{"compound": "AgBiCl₆Cs₂", "space_group": "Fm-3m, No. 225", "system": "using the Cs₂AgInCl₆ cell parameters", "method": "PBEsol", "average distance from each atom to its closest neighbor [Å]": 2.782, "mean bond length between the Bi site and its 6 nearest neighbours [Å]": 2.644}
{"compound": "Au₂K₂N₃PZr₂", "space_group": "Fmm2, No. 42", "system": "using the Rb₂Au₂Zr₂PN₃ cell parameters", "method": "PBEsol", "average distance from each atom to its closest neighbor [Å]": 2.211, "mean bond length between the K site and its 2 nearest neighbours [Å]": 2.731}